Calculated properties

compound	system	theory	remark	electronic adsorption energy ΔE$_{ads}$, exothermic negative [eV]
H$_2$O on the (101) surface of α-cristobalite SiO$_2$ carrying 4.9 NH$_2$ groups per nm²	molecular adsorption, coverage 0.61 nm⁻²	RPBE-D3//r2SCAN+rVV10	not checked against measurements; the surface is metastable, as it has a lower form	-0.51